Simulation summary

Within a mean-field microkinetic model on optB88-vdW//rev-vdW-DF2 (worse than guessing on published processes), two-step (AB) thermal ALD of Mo on single-crystal Mo(110), A = MoO₂Cl₂, B = HCOOH (doses: 10 Pa for 2 s then 100 Pa for 10 s, with 5 s purges) (remark: this model missed its lab check; saturation is unsure, as dense layers rebuild the surface; no growth of Mo, with solid C favoured; that may be false, as this functional puts deposition too far uphill; not yet steady) is found to have a net Mo GPC at 100 °C of 0.00 atoms/nm².